DFT results

NbPdTe2 (P21/c); r2SCAN+rVV10; formation energy -0.5 eV per atom
orthorhombic HoSeBr (Pmmn); r2SCAN+D4; formation energy -2.2 eV per atom
tetragonal CsIrO₄ (I4₁/a); r2SCAN; formation energy -0.9 eV per atom
tetragonal CeMo₂Si₂C (P4/mmm); PBEsol; formation energy -0.6 eV per atom
rhombohedral MnPt₂Al₄ (R3̄m); r2SCAN; formation energy -0.9 eV per atom
monoclinic Nb₂PdTe₆ (C2/m); rev-vdW-DF2; formation energy -0.4 eV per atom
InAsO4 (Pbcn); r2SCAN; formation energy -1.6 eV per atom; vs measured: InAsO4 (phase not stated): formation enthalpy = -233.8 kcal/mol (298 K)
Ti2PSe2 (R-3m); rev-vdW-DF2; formation energy -1.2 eV per atom
tetragonal barium hydride iodide (P4/nmm); HSE06; formation energy -1.4 eV per atom
hexagonal GdMgPt (P6̄2m); r2SCAN; formation energy -1.0 eV per atom
Ru3Ge7 (Im-3m); r2SCAN; formation energy -0.2 eV per atom
Ni5(PO4)4 (P-1); r2SCAN; formation energy -1.8 eV per atom